First-principles data

* SiH₂Cl₂ adsorbed on hydroxylated m-ZrO₂(1̄11), 4.5 bridging OH nm⁻², coverage 0.75 × 10¹⁴ cm⁻², molecular state: RPBE-D3//r²SCAN+rVV10 (remark: not checked against measurements; at best metastable, as a reacted form is lower in r2SCAN+rVV10; a bond of the surface opens) adsorption energy, negative when adsorption is favourable -1.36 eV
* Al(CH₃CH(CH₂)CH₃)Br₂* → AlBr₂* + CH₃CH(CH₂)CH₃* on the Al-terminated Al₃Ti(110) surface: optB88-vdW//rev-vdW-DF2 (remark: this method puts whole depositions too far uphill) ΔE_rxn (species adsorbed separately) 0.31 eV
* CoAl (Pm-3m), free-standing 0.2 nm thick (110) film, 1 atomic layer: RPBE on rescaled PBEsol geometries largest local magnetic moment on any atom 1.24 Bohr magnetons, minimum local magnetic moment (negative if antiparallel to the largest) -0.04 Bohr magnetons, signed sum of atomic magnetic moments in the 2-atom cell 1.20 Bohr magnetons
* amorphous In-Ga-Zn oxide (In:Ga:Zn = 1:1:2), O atom (neighbours Zn at 1.92 Å (which has 4 O), In at 2.13 Å (5 O), Ga at 2.16 Å (4 O), In at 2.21 Å (6 O); 2.45 Å from the defect) at an O vacancy (charge 0; the missing O was bonded to 2 Ga and 1 Zn; nearest metals Ga at 1.6 Å, Ga at 1.6 Å, Zn at 2.4 Å, Zn at 3.2 Å and Zn at 3.6 Å): LAK with a full core hole on r²SCAN geometries (remark: such values missed their lab check; a learned potential made the glass) shift in the O K-edge absorption threshold with respect to the same atom without the defect 0.12 eV, O K-edge XAS spectral centroid relative to that of the same atom in the absence of the defect -0.22 eV
* B at the Σ9 (221)[11̄0] symmetric tilt boundary in face-centred cubic Rh, interstitial segregant, 1.15 atoms/nm² of boundary: PBEsol + Landauer transport (remark: the same calculation in r2SCAN missed its lab check on pure metals' clean boundaries; may not be converged) excess specific resistance relative to the clean boundary 0.015 fΩ m², Sharvin-corrected specific resistance 0.422 fΩ m², average electron reflection coefficient 48.6 %, ballistic Landauer conductance per unit area 1.153 ×10¹⁵ S/m²
* HfCl4 adsorbed on bare rutile SnO2(110), coverage 0.78 per nm², reacted: split into HfCl3 (on O and Sn) and Cl (on Sn), 1 Hf-Cl bond opened: RPBE-D3//r²SCAN+rVV10 (remark: not checked against measurements; depends on the slab's thickness; other products may be lower) energy of reactive adsorption from the gas phase, negative for exothermic adsorption -3.13 eV
* Heusler ScCu₂In (#225), J ∥ [11̄0] on (110), single crystal, Fuchs-Sondheimer-type diffuse surfaces with p = 0: r²SCAN + a Boltzmann size-effect model (remark: not checked against measurements; its bulk resistivity comes from a calculation that missed its lab check) ρ(295 K) of a square wire, w = h = 5 nm 45.2 micro-ohm cm, ρ(295 K) of a square wire, w = h = 10 nm 28.9 micro-ohm cm, ρ(295 K) of a square wire, w = h = 20 nm 20.9 micro-ohm cm
* amorphous In-Zn-O with In:Zn = 1:1, O atom (bonded to 1 In and 3 Zn; 3.87 Å from the defect) at interstitial H (charge -1; as a hydroxyl; nearest metals In at 2.6 Å, In at 2.6 Å, Zn at 2.7 Å, In at 2.7 Å and Zn at 2.7 Å): HSE06 on r²SCAN geometries (remark: such values missed their lab check; a learned potential made the glass; the structure isn't a minimum in HSE06; it may ionize in a larger cell; metals trap two of the electrons, and in HSE06 such forms are almost never as stable as charge +1; includes a lasting rearrangement of the glass) electric quadrupole coupling constant C_Q of the O-17 nucleus -2.26 MHz
* Si–C bond-breaking reaction of Si(OH)F₂-CH₂SiH₃ (a cluster modeling SiC or SiCO) with OH⁻ in water, explicit solvation by 3 further H2O, 1 mol dm⁻³ etchant, by an associative mechanism: ωB97M-V/SMD//B3LYP-D4 (remark: this method missed its lab check) electronic energy ΔE of the prereaction complex referenced to the free reactants -100.4 kJ mol⁻¹, Eel(TS1) − Eel(separated reactants) for Si–O bond formation with 2 H transfers -42.5 kJ mol⁻¹, electronic energy change on forming the intermediate adduct from the isolated reactants -118.0 kJ mol⁻¹, electronic energy ΔEel of the second TS (H transfer with rupture of the Si–C bond) referenced to the infinitely separated reactants 25.0 kJ mol⁻¹, electronic energy of the product complex relative to the isolated reactants -176.4 kJ mol⁻¹
* adsorbate-free Cu(111), surface Cu atom (bonded to 9 Cu, and to Ge of the adsorbate; 0.1 Å below the adsorbate-free surface's top heavy atom) beside reacted GeBr4 (split into Br2Ge (on Cu) and 2 × Br (on Cu)), coverage 1.14 × 10¹⁴ cm⁻²: RPBE ΔSCF on r²SCAN+rVV10 geometries (remark: its lab check passed, but had no case like this; other products may be lower) Cu 2p3/2 binding energy (referenced to the Fermi level, calibrated to one measured line) 933.12 eV, XPS chemical shift of Cu 2p3/2 from the substrate component 0.31 eV
* amorphous-phase InGaZnO₄, Zn atom (bonded to 5 O; 3.61 Å from the defect) at an O vacancy (charge 0; the missing O was bonded to 3 In and 1 Zn; nearest metals In at 1.5 Å, In at 2.0 Å, In at 2.4 Å, Zn at 2.5 Å and Zn at 3.1 Å): HSE06 on r²SCAN geometries (remark: such values missed their lab check; a learned potential made the glass; the sign means little, as η is near 1) C_Q (e²qQ/h) of ⁶⁷Zn 24.8 MHz
* t-ZrO₂:Sr (P42/nmc) with 3.12% Sr on the cation sublattice and 1.56% charge-compensating V_O on the O sublattice, stress-free, Zr₃₁SrO₆₃ SQS supercell, one configuration: r²SCAN+rVV10 (remark: this method missed its lab check; functionals disagree widely) mean strain-clamped static permittivity, electronic plus ionic 52.5, minimum principal static dielectric constant (clamped, constant strain) 21.9, intermediate principal value of the clamped static dielectric tensor 65.7, highest principal component of the static clamped-strain permittivity 70.0
* bond scission of adsorbed BH₂ that gives BH* and H* on molybdenum (110): harmonic transition-state theory on r²SCAN+rVV10//rev-vdW-DF2 (remark: the same calculation in rev-vdW-DF2 missed its lab check on barriers) log10 kf(200 °C) in s⁻¹ 9.4, log10 kf(300 °C) in s⁻¹ 10.1, log10 kf(400 °C) in s⁻¹ 10.5, log₁₀(k_−1/s⁻¹), reverse step, per site with θ = 1 for each reacting adsorbate, T = 300 °C 10.1
* orthorhombic HZO (#65), Pᵢ, atoms exchanged with reservoirs of the pure elements: HSE06 hybrid DFT (remark: a lower state may be missing; an unsure finite-size correction; not checked against measurements) formation energy (EF = Eg/2) 0.89 eV, most stable charge state with the Fermi level at midgap 5 e, E_f(q = +5, EF = E_VBM) -12.40 eV
* β-gallium(III) oxide (#12), As_O, 4-fold Ga-coordinated O site, mean distance 2.01 Å, total magnetic moment 0 μB for q = +3 and 1 μB for q = +2, metastable configuration for q = +2: HISS (remark: it has rearranged away from the named sites; one charge is never the lowest (negative U)) mass-weighted atomic displacement between the relaxed +3 and +2 charge states 4.00 amu^½ Å, maximum atomic displacement between charge states +3 and +2 0.35 Å
* hexagonal Al₅W (#182), Wᵢ: GGA-PBEsol (remark: not checked against measurements; its lowest form is W on Al's site plus Al interstitial; may depend on the cell's size) effective energy of formation of the defect at 300 °C, stoichiometric crystal 5.80 eV, binding energy of the complex (energy released on pairing) for W on Al's site and Al interstitial 0.23 eV
* gas-phase reaction ZnMe(tBu) → ZnHMe + Me2C=CH2: PBE0-D3(BJ) (remark: not checked against measurements) one-step activation enthalpy at 298 K 189.0 kJ mol⁻¹, ΔS‡ (298 K, 1 bar), one step 10 J/(mol K)
* amorphous SiO₂ surface bearing 4.1 OH groups per nm², reaction O-H* + Hf(MeCp)2Me(OMe) → O-Hf(MeCp)2(OMe)* + CH4 (Hf(MeCp)2Me(OMe) = methoxo(methyl)bis(methylcyclopentadienyl)hafnium) at a full inhibitor layer of bis(dimethylamino)dimethylsilane (bound by SiMe2(NMe2)2 + H* → SiC4H12N* + C2H7N; 2.1 per nm²), 1.45 nm² of surface per supercell: HSE06-D3(BJ)//r²SCAN+rVV10 (remark: not checked against measurements; one patch of a glass that a learned potential made; the slab has a lower form) apparent barrier (transition state vs. separated reactants) 0.62 eV, ETS − EIS, with the adsorbed state as initial state (IS) 1.64 eV, ETS(inhibited) − ETS(uninhibited), each at its best site 1.42 eV, energy change of reaction from isolated reactants to adsorbed products -0.08 eV, reaction energy from the separated reactants to the separated products -0.92 eV
* Si(100)-(2×1), with one Cl on each dimer atom, one impact of a neutral 25 eV Ar atom, incident along the normal, aimed at a point 0.1 Å from the highest Si atom, on a line that passes 0.75 Å from Cl 1.9 Å above the top and 0.10 Å from Si at the top, slab at 0 K, depths below the host's highest atom, negative above it: r²SCAN molecular dynamics (remark: one trajectory, not a mean) depth of the incident particle at 1.2 fs -5.51 Å, depth of the incident particle at 7.1 fs -4.86 Å, depth of the incident particle at 13 fs -4.21 Å, depth of the incident particle at 19.3 fs -3.57 Å, depth of the incident particle at 23.8 fs -3.20 Å, depth of the incident particle at 29.6 fs -2.89 Å
* SiMe3(NHSiMe3) adsorbed on bare W(110), coverage 0.88 × 10¹⁴ cm⁻², molecular state: vdW-DF2 (remark: the same calculation in r2SCAN+rVV10 missed its lab check; at best metastable, as a reacted form is lower in r2SCAN+rVV10) adsorption energy, negative when adsorption is favourable -0.56 eV
* β-phase Si₃N₄(0001) with surface group densities of 6.0 nm⁻² (NH₂) and 6.0 nm⁻² (NH), reaction N-H* + HfCp(NMe2)3 → N-Hf(C5H5)(NMe2)2* + HNMe2 (first ligand exchange), slab model with a 1.50 nm² lateral cell: rev-vdW-DF2//r²SCAN+rVV10 (remark: not checked against measurements) adsorption energy before reaction (negative if bound) -0.74 eV, reaction energy from separated reactants to separated products -0.29 eV, best-site reaction energy including product desorption, from separated reactants to separated products (best of the sites found) -0.33 eV, reaction energy from separated reactants to adsorbed products, before desorption 0.27 eV
* Al atom adsorbed on the Al-terminated (111̄) surface of CuAl (space group C2/m), top atoms rearranged to the lowest-energy geometry found in the as-cut cell, unit cell with β = 125°: RPBE (remark: the same calculation in r2SCAN missed its lab check on pure metals' adatoms; its lowest form is Al vacancy plus 2 × Al adatom; a lower form of the defect may exist; this form of the face wouldn't be stable in equilibrium; the path runs obliquely to this direction) activation energy for migration along [11̄0] 0.73 eV, migration energy barrier Em along [11̄0] with respect to the path's lowest metastable configuration 0.43 eV, migration energy barrier transverse to [11̄0] 0.73 eV, Em across [11̄0] (from the lowest metastable state on the path) 0.43 eV
* gas-phase dissociative electron attachment e⁻ + TaCl4(dmp) → TaCl3(dmp) + Cl⁻, dmp: 3-dimethylaminopropyl: r²SCAN-D4//ωB97X-D3(BJ) (remark: not checked against measurements) thermochemical onset at 0 K 0.40 eV
* Pd/Si-terminated Fe2P-type Pd2Si(0001) with a flat, clean surface, cut with its top layer 1.75 Å above the next (Pd/Si) layer, termination variant 1, primitive surface cell: PBEsol + Boltzmann transport (remark: the same calculation in r2SCAN missed its lab check on pure metals) 1 − p, with p the Fuchs specularity parameter (0 for specular reflection) 0.054, dρ/d(1/t) per surface in the thick-film limit 2.82 μΩ cm nm, pre-relaxation diffuseness 1 - p of electron scattering (0 if perfectly specular) 0.089, Δρ·d per surface, thick-film limit, p = 0 51.79 μΩ cm nm
* OH⁻-mediated Si–Ge bond scission in the SiGe model cluster SiH₂(GeH₃)-GeH₃ in water, explicit solvation by 3 further H2O, 1 mol dm⁻³ etchant, by an associative mechanism: DLPNO-CCSD(T)/CBS//B3LYP-D4 plus ωB97M-V/SMD solvation (remark: this method missed its lab check; ωB97M-V's barriers for Ge and SiGe are far above those from measured etch rates) effective activation Gibbs energy at 25 °C (maximum rise above the lowest preceding minimum, reactants included) 58.9 kJ mol⁻¹, base-10 logarithm of the per-bond Eyring rate in s⁻¹ at 25 °C and an etchant concentration of 1 mol L⁻¹ 2.5
* gaseous ZrMe, name: methylzirconium: binary-encounter-Bethe (BEB) theory on Hartree-Fock orbitals with an ωB97M-V threshold (remark: not checked against measurements; Hartree-Fock's electronic state may differ from DFT's; a ground state's spin is unsure) electron-impact ionization rate constant (Maxwellian EEDF, Te = 2 eV) 2.3e-15 m³/s, electron-impact ionization rate constant (Maxwellian EEDF, Te = 3 eV) 9.4e-15 m³/s, electron-impact ionization rate constant (Maxwellian EEDF, Te = 5 eV) 3.4e-14 m³/s, electron-impact ionization rate constant (Maxwellian EEDF, Te = 10 eV) 1.1e-13 m³/s
* [Ni(C₂H₃O₂)₂(H₂O)₃] in water, octahedral, triplet, ligand bound by 3 carboxyl O; ligand, in any protonation state: acetate: ωB97M-V/SMD//B3LYP-D4 with 12 explicit outer waters total outer-water charge (IAO) -0.03 e
* fcc Rh(111) leads across roughly 10 Å of liquid-quenched W₂C, E_min of 3 small samples, layers bottom to top, close-packed rows parallel, leads mutually aligned: r²SCAN + Landauer transport (remark: this method missed its lab check on sharp joins of pure metals; a learned potential made the glass; it has moments that may be an artifact) Sharvin-corrected specific resistance 2.47 fΩ m², average electron reflection coefficient 84.6 %, ballistic Landauer conductance per unit area 0.3419 ×10¹⁵ S/m²
* scission of SiH₃CH₃* into SiH₂CH₃* and H* on the (100) face of the δ phase of Ni₂Si terminated by Ni (axes b < a < c): RPBE//rev-vdW-DF2 (remark: it probably has a faster way to split) Ea from the adsorbed reactant 0.17 eV, TS energy vs. gas-phase reactant -0.87 eV
* gas-phase dissociative electron attachment e⁻ + Sn(tBu) → Sn + tBu⁻: PBE0-D3(BJ)//ωB97X-D3(BJ) (remark: not checked against measurements; an atom's spin-orbit lowering may be too small) thermochemical onset at 0 K 1.92 eV
* dissociation of adsorbed CH₃NH₂ into adsorbed CH₃NH and H on Si/Ti-terminated C54 TiSi₂(131) (a < b < c setting): harmonic transition-state theory on optB88-vdW//rev-vdW-DF2 (remark: the same calculation in rev-vdW-DF2 missed its lab check on barriers) log10 kf(200 °C) in s⁻¹ 4.3, log10 kf(300 °C) in s⁻¹ 5.8, log10 kf(400 °C) in s⁻¹ 6.8, log₁₀(k_−1/s⁻¹), reverse step, per site with θ = 1 for each reacting adsorbate, T = 300 °C 6.3, log10 of the reactive sticking coefficient at 300 °C 0.0
* wurtzite Al₀.₆₇Sc₀.₃₃N with 8.33% of the anions replaced by P, zero stress, one Al₃₂Sc₁₆P₄N₄₄ special quasirandom structure (SQS), single-domain: r2SCAN meta-GGA (remark: not checked against measurements) elastic constant C11 289 GPa, elastic constant C12 141 GPa, elastic constant C13 111 GPa, elastic constant C33 241 GPa, elastic constant C44 89 GPa